optB88-vdW//rev-vdW-DF2 gives the reaction Ni(dmap)* → Ni* + dmap* on Al-terminated Ni2Al3(10-11) (dmap: 1-dimethylamino-2-propoxide) (remark: the same calculation in rev-vdW-DF2 missed its lab check; an earlier saddle may be higher) a forward activation barrier from the adsorbed reactant of 0.79 eV.
RPBE//rev-vdW-DF2 predicts that HN(CH3)2* → N(CH3)2* + H* on Co/Si-terminated CoSi2(110) has a forward activation barrier from the adsorbed reactant of 1.25 eV and an ETS relative to the gas-phase reactant of 0.74 eV.
r2SCAN+rVV10//rev-vdW-DF2 predicts that the reaction Al(CH3)* → Al* + CH3* on Al/Cu-terminated η2-CuAl(001) (axes b < c < a) (remark: the same calculation in rev-vdW-DF2 missed its lab check) has a forward activation barrier from the adsorbed reactant of 0.43 eV.
optB88-vdW//rev-vdW-DF2 gives the Rh(acac)(CO)2* → Rh(acac)(CO)* + CO* step on rhodium (211) bearing 5.6 Al per nm² (1.78 nm² cell, acac: acetylacetonate) (remark: the same calculation in rev-vdW-DF2 missed its lab check on clean surfaces' barriers; it may split as it lands) a forward activation barrier from the adsorbed reactant of 0.25 eV.
RPBE//rev-vdW-DF2 predicts that the reaction Mo(CH2CHCHCH2)3* → Mo(CH2CHCHCH2)2* + CH2CHCHCH2* on Mo(110) precovered with 11.4 O per nm² (1.75 nm² cell) (remark: the layer has a lower arrangement that the search missed; the barrier may be far too high, as the path may not begin at the reactant's lowest pose; the layer rearranges into a higher form than its reference, and a lower one may exist; only an estimate, as no saddle converged) has a forward activation barrier from the adsorbed reactant of 2.02 eV.
rev-vdW-DF2 gives *CH3CH2OH → *CH2CH2OH + *H on CH2CHCHCH2*-precovered Ru(0001), 2.0 CH2CHCHCH2* nm⁻² (lateral cell area: 1.02 nm²) (remark: this method missed its lab check on clean surfaces' barriers) a forward activation barrier from the adsorbed reactant of 0.80 eV and an activation energy of the reverse reaction from the separately adsorbed products of 0.95 eV.
rev-vdW-DF2 predicts that the reaction C2H2* → 2 CH* on Al/Cu-terminated θ-CuAl2(101) (remark: this method missed its lab check; the saddle has no imaginary mode on a rigid slab) has a forward activation barrier from the adsorbed reactant of 1.64 eV and an ETS relative to the gas-phase reactant of -0.37 eV.
optB88-vdW//rev-vdW-DF2 predicts that the reaction SiH3Cl* → SiH2Cl* + H* on Si-terminated tetragonal WSi2(112) precovered with 6.4 Br per nm² (1.24 nm² cell) (remark: the same calculation in rev-vdW-DF2 missed its lab check on clean surfaces' barriers; the surface itself rearranges; the layer has a lower arrangement that the search missed; the layer rearranges into a higher form than its reference, and a lower one may exist) has a forward activation barrier from the adsorbed reactant of 1.34 eV.
RPBE//rev-vdW-DF2 gives the surface reaction SiH3CH3* ⟶ SiH2CH3* + H* over Si-terminated MnP-type RhSi (011) (b < a < c) bearing 12.6 Si per nm² of precoverage (lateral cell area: 1.58 nm²) (remark: the search may have missed a lower arrangement of the layer; the reactant is unbound in this method, so this means little) a forward activation barrier from the adsorbed reactant of 0.72 eV.
optB88-vdW//rev-vdW-DF2 predicts that the reaction Al(Me-amd)(C2H5)* → Al(C2H5)* + Me-amd* on Al/Ru-terminated RuAl(110) (Me-amd: N,N'-dimethylacetamidinate) (remark: the same calculation in rev-vdW-DF2 missed its lab check) has a forward activation barrier from the adsorbed reactant of 0.42 eV.
rev-vdW-DF2 predicts that the reaction Ir(MeCp)(cod)* → Ir(cyclo[C(CH2)CHCHCHCH])(cod)* + H* on Ir(111) precovered with 5.6 NH per nm² (1.61 nm² cell, cod: 1,5-cyclooctadiene) (remark: this method missed its lab check on clean surfaces' barriers; the layer has a lower arrangement that the search missed; the barrier may be too high, as the path starts above the reactants' lowest state; the search may have missed a lower arrangement of the layer) has a forward activation barrier from the adsorbed reactant of 1.26 eV.
RPBE//rev-vdW-DF2 predicts that *CH3COH → *CH3CO + *H over Pt(111) has a forward activation barrier from the adsorbed reactant of 0.22 eV.